DFT results

At the r²SCAN level, ZrTiGa2 in P4/mmm, no. 123 shows a formation energy of -0.5 eV/atom.
According to r²SCAN, V2ClF5 in Imm2, no. 44 has a formation energy of -3.0 eV/atom.
At the r²SCAN level, Fe2BeGa in I4/mmm shows a formation energy of -0.1 eV/atom.
At the r²SCAN level, La3Pb in Pm-3m, no. 221 shows a formation energy of -0.5 eV/atom.
At the r²SCAN+U level, NaCr2O5 in C2/c shows a formation energy of -2.0 eV/atom.
According to HSE, LiGdO2 in Pnma, no. 62 has a formation energy of -2.9 eV/atom.
At the r²SCAN+rVV10 level, Bi13O12Cl15 in P-1, no. 2 (without spin polarization) shows a formation energy of -1.4 eV/atom.
At the r²SCAN+rVV10 level, phosphoryl bromide (POBr3) in Pnma, no. 62 shows a formation energy of -0.9 eV/atom. In the lab, it shows a formation enthalpy of -458.6 kJ/mol, or -0.9506 eV/atom (298.15 K).
According to r²SCAN, LiGdS2 in I4_1/amd, no. 141 has a formation energy of -2.1 eV/atom.
At the HSE level, Li5Mg2Ge in P4/mmm shows a formation energy of -0.2 eV/atom.
At the r²SCAN+rVV10 level, CuAlSiTe4 in I-4, no. 82 shows a formation energy of -0.3 eV/atom.
According to r²SCAN+rVV10, perovskite cesium calcium chloride has a formation energy of -2.7 eV/atom.